Calculated properties

We ran r2SCAN+rVV10 on the band of the antisymmetric deformation of CH3 bonded to C (4 modes per cell) at the reacting site after the step O-H* + Ru(EtCp)(dmpd) → O-Ru(dmpd)* + EtCpH (dmpd = 2,4-dimethylpentadienyl) on SiO2(101) (α-cristobalite, 4.9 single silanols/nm²) (A_cell = 1.6 nm²) (remark: the product may have lower forms) and found that its contribution of the assigned motion to the band is 78 %.